DFT results

detailed balance with unit sticking on RPBE//rev-vdW-DF2 gives WF5 on Si-terminated tetragonal WSi2(112) (remark: the same calculation in rev-vdW-DF2 missed its lab check on binding energies; some starts fell apart, so it may be short-lived) a log10 of the desorption rate constant in s⁻¹ (200 °C) of 4.6, a log10 of the desorption rate constant in s⁻¹ (300 °C) of 7.0 and a log10 of the desorption rate constant in s⁻¹ (400 °C) of 8.7.

detailed balance with unit sticking on optB88-vdW//rev-vdW-DF2 gives cyclo[C(C(CH2)(CH3))CHCHC(CH3)CHCH]/Ru(0001) adsorption system (remark: the same calculation in rev-vdW-DF2 missed its lab check on binding energies) a log10 of the desorption rate constant in s⁻¹ (200 °C) of -18.8, a log10 of the desorption rate constant in s⁻¹ (300 °C) of -11.9 and a log10 of the desorption rate constant in s⁻¹ (400 °C) of -7.2.

detailed balance with unit sticking on RPBE//rev-vdW-DF2 gives AlCl on the (111) surface of molybdenum (remark: the same calculation in rev-vdW-DF2 missed its lab check on binding energies; some starts fell apart, so it may be short-lived) a log10 of the desorption rate constant in s⁻¹ (200 °C) of -15.6, a log10 of the desorption rate constant in s⁻¹ (300 °C) of -10.1 and a log10 of the desorption rate constant in s⁻¹ (400 °C) of -6.3.

detailed balance with unit sticking on RPBE//rev-vdW-DF2 predicts that SiI4 adsorbed on Si-terminated Mo3Si(110) (remark: the same calculation in rev-vdW-DF2 missed its lab check on binding energies; some starts fell apart, so it may be short-lived) has a log10 of the desorption rate constant in s⁻¹ (200 °C) of 8.1, a log10 of the desorption rate constant in s⁻¹ (300 °C) of 9.6 and a log10 of the desorption rate constant in s⁻¹ (400 °C) of 10.7.

detailed balance with unit sticking on rev-vdW-DF2 predicts that Al(N,N'-diisopropylacetamidinato)(C2H5)2 on Al/Ni-terminated NiAl(110) (iPr-amd: N,N'-diisopropylacetamidinate) (remark: this method missed its lab check on binding energies) has a log10 of the desorption rate constant in s⁻¹ (200 °C) of 9.3, a log10 of the desorption rate constant in s⁻¹ (300 °C) of 10.9 and a log10 of the desorption rate constant in s⁻¹ (400 °C) of 12.0.

detailed balance with unit sticking on r²SCAN+rVV10//rev-vdW-DF2 predicts that WBr5 on the (110) surface of tungsten (remark: the same calculation in rev-vdW-DF2 missed its lab check on binding energies; some starts fell apart, so it may be short-lived) has a log10 of the desorption rate constant in s⁻¹ (200 °C) of -52.9, a log10 of the desorption rate constant in s⁻¹ (300 °C) of -40.5 and a log10 of the desorption rate constant in s⁻¹ (400 °C) of -31.9.

detailed balance with unit sticking on optB88-vdW//rev-vdW-DF2 gives the HN(CH3)2 adsorbate on a Si/Ti-terminated (131) slab of C54-type TiSi2 (bulk axes a < b < c) (remark: the same calculation in rev-vdW-DF2 missed its lab check on binding energies) a log10 of the desorption rate constant in s⁻¹ (200 °C) of -1.0, a log10 of the desorption rate constant in s⁻¹ (300 °C) of 2.0 and a log10 of the desorption rate constant in s⁻¹ (400 °C) of 4.1.

detailed balance with unit sticking on RPBE//rev-vdW-DF2 gives fluorine adatom on Si-terminated PtSi(011) (axes chosen so that b < a < c) (remark: the same calculation in rev-vdW-DF2 missed its lab check on binding energies) a log10 of the desorption rate constant in s⁻¹ (200 °C) of -41.3, a log10 of the desorption rate constant in s⁻¹ (300 °C) of -31.5 and a log10 of the desorption rate constant in s⁻¹ (400 °C) of -24.7.

detailed balance with unit sticking on r²SCAN+rVV10//rev-vdW-DF2 predicts that Al(N(CH3)2)3 adsorbed on Al-terminated θ-CuAl2(001) (remark: the same calculation in rev-vdW-DF2 missed its lab check on binding energies) has a log10 of the desorption rate constant in s⁻¹ (200 °C) of -11.1, a log10 of the desorption rate constant in s⁻¹ (300 °C) of -5.8 and a log10 of the desorption rate constant in s⁻¹ (400 °C) of -2.2.

detailed balance with unit sticking on r²SCAN+rVV10//rev-vdW-DF2 gives CH3C(CH2)NCCH2 on Si-terminated NiSi2(111) (remark: the same calculation in rev-vdW-DF2 missed its lab check on binding energies) a log10 of the desorption rate constant in s⁻¹ (200 °C) of -9.0, a log10 of the desorption rate constant in s⁻¹ (300 °C) of -4.0 and a log10 of the desorption rate constant in s⁻¹ (400 °C) of -0.5.

detailed balance with unit sticking on rev-vdW-DF2 gives Zn(C2H5)2 on the (111) surface of iridium (remark: this method missed its lab check on binding energies; some starts fell apart, so it may be short-lived) a log10 of the desorption rate constant in s⁻¹ (200 °C) of -1.2, a log10 of the desorption rate constant in s⁻¹ (300 °C) of 2.2 and a log10 of the desorption rate constant in s⁻¹ (400 °C) of 4.6.

detailed balance with unit sticking on optB88-vdW//rev-vdW-DF2 predicts that fluorine adatom on the (111) face of NiSi with both nickel and silicon in the terminating layer (remark: the same calculation in rev-vdW-DF2 missed its lab check on binding energies) has a log10 of the desorption rate constant in s⁻¹ (200 °C) of -44.8, a log10 of the desorption rate constant in s⁻¹ (300 °C) of -34.5 and a log10 of the desorption rate constant in s⁻¹ (400 °C) of -27.2.

detailed balance with unit sticking on r²SCAN+rVV10//rev-vdW-DF2 gives MoO2Br2 on Si-terminated tetragonal MoSi2(112) (remark: the same calculation in rev-vdW-DF2 missed its lab check on binding energies; some starts fell apart, so it may be short-lived) a log10 of the desorption rate constant in s⁻¹ (200 °C) of -16.6, a log10 of the desorption rate constant in s⁻¹ (300 °C) of -10.6 and a log10 of the desorption rate constant in s⁻¹ (400 °C) of -6.4.

detailed balance with unit sticking on rev-vdW-DF2 gives surface-bound Al(CH3CH(CH2)CH3)Cl2 on CoAl (110), Al/Co-terminated (remark: this method missed its lab check on binding energies; some starts fell apart, so it may be short-lived) a log10 of the desorption rate constant in s⁻¹ (200 °C) of -3.3, a log10 of the desorption rate constant in s⁻¹ (300 °C) of 0.4 and a log10 of the desorption rate constant in s⁻¹ (400 °C) of 3.0.